Simulation summary

At the rev-vdW-DF2 level, marcasite-type RuSb<sub>2</sub> (biaxially strained by +2% in the (001) plane, cell otherwise fixed) (remark: without LO-TO splitting) shows a highest Γ-point phonon frequency of 211 cm-1.